First-principles data

At the DFT-PBEsol level, the neutral point defect V_Ge in a sheet of GeIn2Te4 (28-atom cell) shows a work function of 5.40 eV.
According to DFT (LDA), the (110) surface of Ta2MoCo (Fm-3m) (8.9 Å film) has a density of states within about 0.2 eV of the Fermi level of 0.935 states/eV per atom, a spin polarisation near the Fermi level of 8.13 % and a largest spin moment on one atom of 0.622 μB.